{"formula": "fcc Ir", "sg": "Fm-3m", "xc": "DFT-r2SCAN", "compression modulus [GPa]": 380, "experiment": "bulk modulus = 365.79 GPa (298 K)"}
{"formula": "hexagonal Fe3Rh3SiGe2", "sg": "P-6", "xc": "SevenNet-l3i5 (machine-learned potential)", "Voigt–Reuss–Hill shear modulus [GPa]": 40.96, "Young's modulus (Voigt–Reuss–Hill average) [GPa]": 113.7, "maximum zone-centre phonon frequency ω_max of the modelled cell [cm-1]": 336.9, "ν (Hill average)": 0.388, "aggregate compressional wave velocity V_P [km s⁻¹]": 5.150, "transverse elastic wave velocity in the polycrystal [km s⁻¹]": 2.205}
{"formula": "cubic K2AgInCl6", "sg": "Fm-3m", "xc": "DFT-HSE06", "calculated band-gap energy [eV]": 2.25}
{"formula": "Ca12N4As3P", "sg": "Pm", "xc": "rev-vdW-DF2", "remark": "doubtful: it includes the strain energy of another functional's geometry", "E_mix (ref. Ca3NAs and Ca3NP, both Pnma) [meV atom⁻¹]": 1.708}
{"formula": "(100) monoclinic ordered ZnS0.6Te0.4 surface", "sg": "C2", "case": "8.9 Å thick film", "xc": "DFT-r2SCAN", "E_vac − E_VBM [eV]": 5.63}
{"formula": "rhombohedral CdBe4S3Se2", "sg": "R3m", "case": "Se_{S}^{0} defect (site 1 of 3), 40-site supercell, all Δμ = 0 relative to the elemental phases", "xc": "r2SCAN+D3(BJ)-ATM", "defect formation enthalpy ΔH_f [eV]": 0.54}
{"formula": "trigonal ordered In0.5Ga0.5Se0.75Te0.25", "sg": "P3m1", "case": "Sb_{Te} defect, site fraction 1/4", "xc": "PBE+D3(BJ)", "lattice constant a [Å]": 3.931, "c [Å]": 16.75, "mean distance between the dopant and its 3 nearest neighbours [Å]": 2.839, "change in average atomic volume [%]": -0.719}
{"formula": "wurtzite InN", "xc": "DFT-r2SCAN", "calculated maximum bandgap in the neighbourhood of the Fermi energy [eV]": 0.221, "calculated ε(lowest unoccupied) − ε(highest occupied) [eV]": 0.065, "experiment": "band gap = 0.7 eV (wurtzite, 298 K, approximate)"}
{"formula": "C15 YIr2", "sg": "Fd-3m", "xc": "DFT-r2SCAN", "average DOS within approximately ±0.4 eV of the Fermi level [states/eV per atom]": 0.724}
{"formula": "(100) orthorhombic ordered Si0.5Ge0.5 surface", "sg": "Ama2", "case": "film thickness: 9.8 Å, termination: H", "xc": "DFT-r2SCAN", "E_vac − E_VBM [eV]": 4.64}
{"formula": "GeSiO4", "sg": "P21/c", "xc": "DFT-PBE", "lattice constant a [Å]": 5.180, "b lattice parameter [Å]": 4.377, "c [Å]": 5.182, "crystal density [g/cm^3]": 5.107, "mean nearest-neighbour distance [Å]": 1.803, "angle between the a and c axes of the conventional cell [°]": 114.3}
{"formula": "hexagonal GaSe", "sg": "P-6m2", "case": "2D form, layer count 1", "xc": "HSE06@PBE", "electron affinity χ [eV]": 3.46, "experiment": "GaSe (phase not stated): electron affinity = 3.35 eV"}
{"formula": "monoclinic Li2ScTaS4", "sg": "P2/m", "xc": "WC", "average DOS within approximately ±0.4 eV of the Fermi level [states/eV per atom]": 0.339}
{"formula": "monoclinic HfVTe4", "sg": "P2/m", "case": "2D form, 2L", "xc": "DFT (LDA)", "work function Φ [eV]": 5.04}
{"formula": "(100) orthorhombic ordered Ga0.8Al0.2P0.2As0.8 surface", "sg": "Imm2", "case": "8.0 Å thick film", "xc": "PBEsol+D3", "remark": "doubtful: it includes the strain energy of another functional's geometry", "γ_surf [J m-2]": 0.96}
{"formula": "tetragonal B2NAs", "sg": "P-4m2", "case": "V_{B}^{0} defect, 32-atom host supercell", "xc": "DFT-PBE", "largest displacement magnitude among host-lattice atoms [Å]": 0.362}